Simulation summary

the Ti-Hf-Ga compound TiHfGa6 in No. 123 was studied in PBEsol+DMFT, where its largest screened d-shell local moment in the paramagnetic phase equals 0.166 μB, its maximum equal-time d-shell moment equals 1.638 μB and its ratio of the quasiparticle effective mass to the band mass equals 1.089. Sn3ZnO4 (tin zinc oxide) in No. 38 (biaxially strained by -1% in the (001) plane) was studied in rVV10, where its calculated bandgap equals 0.79 eV. the La-Rh compound La2Rh in No. 166 was studied in DFT-HSE06 (remark: doubtful: it relaxed to a cell whose proportions differ from the given one's by over 8%), where its formation energy equals -0.69 eV per atom. InGa5AlAs7 (indium gallium aluminum arsenide) in No. 160 was studied in DFT-PBEsol, where its B0 equals 67 GPa. Within DFT-PBEsol, the Ti-Ta-V-Mn compound Ti4TaV3Mn2 in No. 38 (remark: doubtful: the cell and its end members may not have kept one structure) is found to have a mixing energy relative to Ti2V2Mn and Ti2Ta2Mn in the I4/mmm structure of 24.15 meV/atom. Within DFT-HSE06, ScAsS2 in No. 15 (remark: doubtful: it includes the strain energy of another functional's geometry) is found to have a formation energy of -1.06 eV per atom. VSe2 in R3m (at 1 GPa) was studied in rVV10, where its net magnetic moment μ equals 0.30 μB/atom. MgCdSeS in P1 was studied in rev-vdW-DF2 (remark: doubtful: it includes the strain energy of another functional's geometry), where its formation energy equals -0.98 eV per atom.